* first TS of the aqueous InF2(H2O)-NHIn(OH)2(H2O) + HF reaction (In-N bond breaking, cluster model of InN), 3 further explicit waters, etchant at 1 mol/L, a path on which the metal first binds the new group; at this point: In-F forms: ωB97M-V/SMD//B3LYP-D4 Wiberg index of the scissile In–N bond to the leaving group 0.46, intrinsic atomic orbital partial charge on the central indium atom 1.60 e, IAO charge on the leaving N -1.00 e, In-F Wiberg bond order (forming bond) 0.16